Computed values

Formula  Space group  Functional  Crystal density [g cm⁻³]  E_hull (compound itself excluded from the hull) [meV per atom]  Cohesive energy per atom [eV per atom]
triclinic ordered Sn0.1Ge0.9  P-1  r2SCAN  5.35  14  3.79